| Crystal | Space group | Theory | Remark | Result | observed |
|---|---|---|---|---|---|
| HfPbCa2O6 | #14 | PBEsol | - | ρ 7.15 g/cm^3; energy relative to competing phases 19 meV per atom | - |
| CaMg2As2 (0001) (P-3m1) with a BaSnF6 (11-20) (R-3) overlayer | - | r2SCAN+rVV10 with HSE06 band edges | - | valence band discontinuity ΔEv (positive if higher in the film) -7.25 eV; conduction band discontinuity ΔEc (positive if higher in the film) -1.34 eV | - |
| Au3Ba deposited on HfO2 | - | r2SCAN with HSE06 band edges | a learned potential made the glass; doubtful | hole injection barrier 4.35 eV | - |
| CuGaS2 (110) (I-42d) with a ZrO2 (110) (Fm-3m) overlayer | - | r2SCAN+rVV10 with HSE06 band edges | - | valence band discontinuity ΔEv (positive if higher in the film) -2.55 eV; conduction band discontinuity ΔEc (positive if higher in the film) 0.263 eV | - |
| Pt on top of ZnS (001) | - | r2SCAN with HSE06 band edges | this method failed a lab check: a barrier's change between two contacts on one III–V crystal; this method failed a lab check: a barrier's change between two nitrides or other such compounds on Si or Ge | electron injection barrier 1.69 eV; hole injection barrier 1.67 eV | Pt on ZnS: Schottky barrier for electrons 1.84 eV (300 K, n-type, highest reported value) |
| Lu2Sn2O7 (110) (Fd-3m) with a ZnS (110) (F-43m) overlayer | - | r2SCAN+rVV10 with HSE06 band edges | - | valence band discontinuity ΔEv (positive if higher in the film) 1.57 eV; conduction band discontinuity ΔEc (positive if higher in the film) 0.518 eV | - |
| Li2Se (111) (Fm-3m)/Ge (111) (Fd-3m) junction | - | r2SCAN+rVV10 | - | work of separation 0.583 J/m2; minimum distance across the interface d_min 2.98 Å; dipole-induced potential shift at the interface -1.18 eV | - |
| Cu (110) (Fm-3m)/RuO2 (100) (P42/mnm) junction | - | r2SCAN+rVV10 | - | work of separation 1.92 J/m2; minimum distance across the interface d_min 1.93 Å; contact potential difference Φ(film) − Φ(substrate) -1.30 eV | - |
| Fd-3m Mg2GeO4(110) on Cc BiScO3(010) | - | r2SCAN+rVV10 with HSE06 band edges | - | valence band discontinuity ΔEv (positive if higher in the film) -0.922 eV; conduction band discontinuity ΔEc (positive if higher in the film) 0.741 eV | - |
| Nb (110) deposited on Nb2C (0001) | - | r2SCAN+rVV10 | - | work of separation 5.07 J/m2; interfacial work of adhesion (bounded above by 2γ of the metal) 4.96 J/m2; wetting angle 0 °; interfacial spacing d 2.45 Å | - |
| GaSb/In0.25Al0.6875Ga0.0625As, coherently strained to (001)-oriented AlAs0.55Sb0.45 | - | HSE06 + SOC | - | conduction band discontinuity ΔEc (positive if higher in the second layer) -0.122 eV; valence band discontinuity ΔEv (positive if higher in the first layer) 1.16 eV; calculated bandgap of the first layer 0.650 eV; calculated bandgap of the second layer 1.69 eV | - |
| WTe2 (001) (Pmn21)/GaN (10-10) (P63mc) junction | - | r2SCAN+rVV10 | this method failed a lab check: work of separation | work of separation 0.433 J/m2 | - |
| Na2S5 (011) (Pnma)/Na2HgO2 (001) (I4/mmm) junction | - | r2SCAN+rVV10 | - | work of separation 0.244 J/m2; minimum distance across the interface d_min 2.24 Å; dipole-induced potential shift at the interface 0.662 eV | - |
| WC on top of GaAs (110) | - | r²SCAN | - | interface energy per unit area 2.65 J/m2 | - |
| CoSi2 on top of CdS (000-1) | - | r2SCAN with HSE06 band edges | this method failed a lab check: a barrier's change between two contacts on one III–V crystal; this method failed a lab check: a barrier's change between two nitrides or other such compounds on Si or Ge | electron injection barrier 0.543 eV; hole injection barrier 1.62 eV | - |
| SrF2 (110) (Fm-3m)/PbZrO3 (100) (Pbam) junction, coincidence cell 2 | - | r2SCAN+rVV10 | - | work of separation 0.694 J/m2; minimum distance across the interface d_min 2.23 Å; dipole-induced potential shift at the interface -0.956 eV | - |
| KHoS2 (10-11) (R-3m) with a ZnS (110) (F-43m) overlayer | - | r2SCAN+rVV10 with HSE06 band edges | 4f levels left out | valence band discontinuity ΔEv (positive if higher in the film) -0.0576 eV; conduction band discontinuity ΔEc (positive if higher in the film) 0.166 eV | - |
| Al3Ca on amorphous HfSiO4 | - | r2SCAN with HSE06 band edges | a learned potential made the glass; doubtful | hole injection barrier 5.20 eV | - |
| RbYS2 (10-14) (R-3m)/Cu2O (110) (Pn-3m) junction | - | r2SCAN+rVV10 | - | work of separation 1.18 J/m2; minimum distance across the interface d_min 2.10 Å; dipole-induced potential shift at the interface -1.72 eV | - |
| ThN (100) (Fm-3m)/CaS (100) (Fm-3m) junction | - | r2SCAN+rVV10 | this method failed a lab check: work of separation | work of separation 0.729 J/m2 | - |
| ZrGe on top of Si (110) | - | r²SCAN | - | interface energy per unit area -0.193 J/m2 | - |
| Ge0.71875Si0.28125/Si, coherently strained to (001)-oriented Si0.875Ge0.125 | - | HSE06 + SOC | - | conduction band discontinuity ΔEc (positive if higher in the second layer) -0.337 eV; valence band discontinuity ΔEv (positive if higher in the first layer) 0.694 eV; calculated bandgap of the first layer 0.690 eV; calculated bandgap of the second layer 1.05 eV | - |
| CoSn2 (110) (I4/mcm)/HgF2 (100) (Fm-3m) junction | - | r2SCAN+rVV10 | this method failed a lab check: work of separation | work of separation 2.13 J/m2 | - |
| TaGaZn2N4 | #31 | r²SCAN | - | calculated Eg^dir 3.11 eV | - |